Simulation summary

N2SeS2O2 [#15] / r²SCAN-L / calculated electronic band gap 1.55 eV
NdCu2GeP [#107] / PBEsol+U+SOC / calculated electronic band gap 0.00 eV
C2H2N2Se [#62] / B3PW91 / calculated electronic band gap 3.05 eV
VGaO3 [#161] / r²SCAN / calculated electronic band gap 0.44 eV
PtSnSe3 [#12] / rev-vdW-DF2 / calculated electronic band gap 0.51 eV
Al5N3As2 [#5] / HSE06 / calculated electronic band gap 1.74 eV
ordered Cd0.5Hg0.5Se [#166] / r²SCAN / calculated electronic band gap 0.00 eV
Cs2SnO2 [#2] / TPSS / calculated electronic band gap 1.64 eV
ZrGeO4 [I41/amd] / LDA / calculated electronic band gap 4.24 eV
SnCl2 [Pnma], on the lattice of SnBr2 / HSE12s / calculated electronic band gap 3.63 eV [experimental value: unstrained SnCl2 (Pnma): band gap = 3.9 eV]
Zr3Ru3Ge2Si [P-62m] / PBEsol+DMFT / calculated electronic band gap 0.00 eV
BaTi2AlO6 [#8], +1% strain applied along the [001] axis / HSE06 / calculated electronic band gap 1.79 eV
ordered Ba1.5Sr1.25Ca0.25Mg [#12] / r²SCAN / calculated electronic band gap 0.00 eV
hexagonal InGaO3 [#194], under +0.75% shear between [1-100] and [0001] / M06-HF / calculated electronic band gap 11.35 eV [experimental value: unstrained InGaO3 (β-Ga2O3 type, C2/m): band gap = 3.3 eV (approximate)]
SnTe3 [Cmcm] / HSE06 / calculated electronic band gap 0.00 eV
Pb2ZrO6 [#164] / r²SCAN / calculated electronic band gap 0.38 eV
CoNiAgCu [#25] / HSE06 / calculated electronic band gap 0.00 eV
NbW4 [#87] / GGA-PBEsol / calculated electronic band gap 0.00 eV
CuHgTlTe3 [#8] / GGA-PBEsol / calculated electronic band gap 0.00 eV
FeRhCo2 [#123] / HSE06 / calculated electronic band gap 0.00 eV
Hf3PtS4Te4 [P2/m] / r²SCAN+D3(BJ) / calculated electronic band gap 0.00 eV
Hf2Co3NiSi4 [#21] / HSE06 / calculated electronic band gap 0.00 eV
Cs2Cu2ZrTe4 [#5] / r²SCAN (remark: doubtful: the gap is so narrow that the bands may be crossed or inverted) / calculated electronic band gap 0.07 eV
Hf2GaN [R-3m] / PBEsol+SOC / calculated electronic band gap 0.00 eV